Calculated properties

Q: What does revTPSS give for zincblende Si₀.₅Ge₀.₅(110) (hydrogen-terminated film, 9.8 Å thick)?
A: The conduction band minimum below the vacuum level is 3.55 eV.

Q: What does SevenNet-l3i5 (machine-learned potential) give for Ti₃IrSi₄ in Pm?
A: The incompressibility is 172 GPa.

Task: estimate the PET-OMat-S (machine-learned potential) result for ThFeB₄ in Cmmm.
Answer: Voigt–Reuss–Hill shear modulus 163.9 GPa, polycrystalline Young's modulus (Hill) 393.2 GPa, maximum zone-centre phonon frequency ω_max of the modelled cell 953.4 1/cm, Voigt-Reuss-Hill Poisson ratio ν_VRH 0.200, polycrystalline longitudinal elastic wave velocity vl 7.040 km s⁻¹ and transverse elastic wave velocity in the polycrystal 4.312 km s⁻¹

Experiment gives Ta2C (P-3m1) a formation enthalpy of -48.5 kcal/mol (298 K).
Task: estimate the PBEsol result for alpha-Ta2C in P-3m1.
Answer: formation enthalpy -0.66 eV/atom

Task: estimate the LDA result for ordered InSe₀.₅S₀.₅ in R3m (remark: doubtful: the gap is so narrow that the bands may be inverted).
Answer: mh* (harmonic average over directions) 0.097 m_e

Q: What does MACE-MPA-0 (machine-learned potential) give for eta-Ta₂N₃(001) (8.1 Å thick film)?
A: The surface energy σ is 2.15 J/m^2.

Task: estimate the PBEsol result for TaWN2 in P-6m2.
Answer: DOS within ~0.2 eV of EF 0.397 states/eV per atom and mean Fermi speed 5.843 10⁵ m/s

Q: What does LDA give for chalcopyrite Ga2PAs in I-42d?
A: The formation enthalpy is -0.35 eV/atom.

Q: What does MACE-MPA-0 (machine-learned potential) give for Pd substituting for Ni in NiFe in R3̄m (1 out of 16)?
A: The substitution energy E_sub is 0.11 eV.

In the lab, MoS2 (P63/mmc) shows an electron affinity of 4 eV.
Task: estimate the PBE result for a two-dimensional crystal of 3R-MoS₂ (layer count 4) (remark: doubtful).
Answer: conduction band minimum below the vacuum level 4.22 eV

Task: estimate the HSE06+D3(BJ) result for ordered Zr₀.₅Ti₀.₅O₂(100) in Pmn2₁ (3.9 Å thick film).
Answer: ionization potential 8.66 eV

Task: estimate the PET-OMAD-S (machine-learned potential) result for Y2ScAlN4 in R3m.
Answer: min. optical phonon freq. at Γ (imag. as negative) 115.1 1/cm

Q: What does PBE give for the neutral C vacancy (next to 6 Ta) in ZrTa₄C₅ in C2/m (30-atom simulation cell)?
A: The average outward movement of the atoms coordinating the defect site is 0.093 angstrom and the maximum host-atom displacement Δr_max is 0.101 angstrom.

Q: What does PBE give for ordered Hf₀.₅Zr₀.₅(112̄0) in P6̄m2 (7.9 Å thick film) (remark: doubtful: it includes the strain energy of another functional's geometry)?
A: The surface energy σ is 1.77 J/m^2.

Task: estimate the LDA result for Bi substituting for Ge in Ta₂W₃Ge₂Si₈ in Fmm2 (25% Bi-doped).
Answer: DOS within ~0.4 eV of EF 0.262 states/eV per atom

Task: estimate the PET-OMat-S (machine-learned potential) result for a neutral Cu-on-Ag antisite defect (site 2 of 3) in CuAg₇O₄ in R3̄m (24-atom supercell, referenced to the pure elements).
Answer: ΔEf -0.18 eV